First-principles data

| crystal | symmetry | theory | atomic volume [Å³/atom] |
|---|---|---|---|
| rhombohedral CsF6Ta | R-3, rhombohedral | r²SCAN+rVV10 | 17 |